Calculated properties

When zinc on the gallium site (ZnGa) in β-gallium(III) oxide (charge 0, spin 1/2, on the Ga site with 4 O at a mean 1.84 Å, about Cs symmetry, nucleus: Ga with 6 O at 1.88 to 2.10 Å, 4.35 Å from the atom with the most spin, mean of 2 alike) is calculated with PBEsol on HSE06 geometries, the integrated spin magnetization in the atom's Voronoi volume is 0.000 electrons.
When anatase TiO2 with 2 Al for Ti and 1 O vacancy in 16 formula units (one quasi-random cell, stress-free) is calculated with r2SCAN+rVV10 (remark: this method missed its lab check; these methods wrongly put other TiO2 phases below rutile), the relative energy (rutile = 0) is 38.3 meV per formula unit.